Calculated properties

We ran DFT (PBE) on Zn2SeTe [R3m] (-3% biaxial strain in the (0001) plane, other dimensions held) and found that its E(ε) − E(0) is 19.66 meV/atom and its mean biaxial stress (tension positive) is -4.085 GPa. We ran MACE-MPA-0 (machine-learned potential) on ZrWGa6 intermetallic [C2/m] (+2% biaxial strain in the (010) plane) and found that its E(ε) − E(0) is 5.675 meV/atom and its mean biaxial stress (tension positive) is 2.720 GPa. We ran DFT (PBEsol) on CoAl [P213] (+3% biaxial strain in the (111) plane) (remark: doubtful) and found that its E(ε) − E(0) is 18.89 meV/atom. We ran MACE-MPA-0 (machine-learned potential) on a sheet of HfZrTaS6 (+1.5% biaxial strain in its plane) and found that its E(ε) − E(0) is 5.088 meV/atom and its average in-plane stress σ2D (+ tensile, − compressive) is 1.394 N/m. When WS2 [P63/mmc] (-2% biaxial strain in the (0001) plane) is calculated with CHGNet 0.3.0+D3(BJ) (machine-learned potential), the E(ε) − E(0) is 10.37 meV/atom and the mean biaxial stress (tension positive) is -4.437 GPa. We ran DFT (PBEsol) on Zn2GeSiN4 [Pc] (-2.4% uniaxial strain along [001]) and found that its E(ε) − E(0) is 5.646 meV/atom and its axial stress under uniaxial loading (tensile positive) is -6.800 GPa. When ScInGaN3 [P3m1] (+0.75% uniaxial strain along [1-100]) is calculated with DFT (PBE), the E(ε) − E(0) is 0.374 meV/atom and the axial stress under uniaxial loading (tensile positive) is 1.231 GPa. When gallium aluminum phosphide (Ga2AlP3) [P3m1] (+2.4% biaxial strain in the (0001) plane, other dimensions held) is calculated with PBE+D4, the E(ε) − E(0) is 14.86 meV/atom and the mean biaxial stress (tension positive) is 4.683 GPa. When SiO2 [I4/mmm] (+0.5% biaxial strain in the (001) plane) is calculated with r2SCAN meta-GGA, the E(ε) − E(0) is 0.385 meV/atom and the mean biaxial stress (tension positive) is 0.917 GPa. We ran GFN1-xTB (tight binding) on hexagonal GaP (+2.4% uniaxial strain along [11-20], other dimensions held) and found that its E(ε) − E(0) is 4.783 meV/atom and its axial stress under uniaxial loading (tensile positive) is 2.787 GPa. We ran PET-OMat-S (machine-learned potential) on nickel telluride (Ni5Te8) [P-3m1] (+1.6% biaxial strain in the (11-20) plane) and found that its E(ε) − E(0) is 3.313 meV/atom and its mean biaxial stress (tension positive) is 1.479 GPa. We ran GFN1-xTB (tight binding) on SiSn [R3m] (-3% biaxial strain in the (0001) plane, other dimensions held) and found that its E(ε) − E(0) is 23.28 meV/atom and its mean biaxial stress (tension positive) is -4.860 GPa. When In2PAs [F-43m] (-2.4% biaxial strain in the (001) plane, other dimensions held) is calculated with DFT (PBEsol), the E(ε) − E(0) is 15.10 meV/atom and the mean biaxial stress (tension positive) is -3.685 GPa. When WNbAl10 intermetallic [P312] (-3% uniaxial strain along [0001], other dimensions held) is calculated with PET-OMat-S (machine-learned potential), the E(ε) − E(0) is 11.49 meV/atom and the axial stress under uniaxial loading (tensile positive) is -8.135 GPa. When B1 ZnO (+1% biaxial strain in the (001) plane, other dimensions held) is calculated with rigid-ion Morse (force field), the E(ε) − E(0) is 2.411 meV/atom and the mean biaxial stress (tension positive) is 4.123 GPa. When Al2PSb [R3m] (-0.5% biaxial strain in the (10-10) plane) is calculated with DFT (PBEsol), the E(ε) − E(0) is 0.536 meV/atom and the mean biaxial stress (tension positive) is -0.662 GPa.